| crystal | symmetry | system | functional | result |
|---|---|---|---|---|
| La3Co3Sb | P63/m | Pb substituting for Sb, 1 in 4 | GGA-PBEsol | N(E) within ~0.4 eV of E_F 1.217 states/eV per atom; spin polarization near E_F -39.51 %; net spin magnetic moment per cell 8.469 Bohr magnetons; largest atomic spin magnetic moment 1.016 Bohr magnetons |
| Mg2LaAg | F-43m | K substituting for La, 1 in 8 | HSE06 hybrid DFT | N(E) within ~0.4 eV of E_F 0.553 states/eV per atom |
| PtAuGa2 | P-3m1, no. 164 | substitutional Si impurity at the Ga site (Si_Ga), doped with 16.7% silicon | r²SCAN+SOC | N(E) within ~0.4 eV of E_F 0.384 states/eV per atom |
| Sn2Ge5Si | P1 | - | GGA-PBEsol | N(E) within ~0.4 eV of E_F 0.083 states/eV per atom |
| Hf4CN3 | C2/m, no. 12 | neutral vacancy on the C sublattice (V_C), 48 atoms/cell | HISS | N(E) within ~0.4 eV of E_F 0.231 states/eV per atom |
| La4PtNi3 | Pmm2, no. 25 | - | r²SCAN+rVV10 | N(E) within ~0.4 eV of E_F 0.761 states/eV per atom |
| ScFe3 | R-3m, no. 166 | - | r2SCAN meta-GGA | N(E) within ~0.4 eV of E_F 0.743 states/eV per atom; spin polarization near E_F -51.96 %; largest atomic spin magnetic moment 2.630 Bohr magnetons |
| Sr2Rh4ZnSn3 | C222 | Sb substituting for Sn (5-fold site), 1 in 9 | HSE12 | N(E) within ~0.4 eV of E_F 0.343 states/eV per atom |
| EuRhSi3 | I4mm, no. 107 | neutral vacancy on the Si sublattice (V_Si) (5-fold site), 25 atoms/cell | r2SCAN meta-GGA | N(E) within ~0.4 eV of E_F 1.251 states/eV per atom; spin polarization near E_F 72.31 %; net spin magnetic moment per cell 33.55 Bohr magnetons; largest atomic spin magnetic moment 6.373 Bohr magnetons |
| GeSi12C3 | P1 | neutral Si vacancy (site 6 of 12), 32-atom cell | HSE06 hybrid DFT | N(E) within ~0.4 eV of E_F 0.091 states/eV per atom |
| Ti5In3 | Cmmm, no. 65 | neutral native In interstitial (In_i), 32 atoms/cell | r2SCAN meta-GGA | N(E) within ~0.4 eV of E_F 1.058 states/eV per atom |
| Ta7NbC8 | P2/m, no. 10 | - | GGA-PBEsol | N(E) within ~0.4 eV of E_F 0.307 states/eV per atom |